DFT-r2SCAN predicts that Pb₃MgSe₂Te₂ (space group Cmmm) (remark: doubtful) has a conduction-band effective mass of 0.16 m0.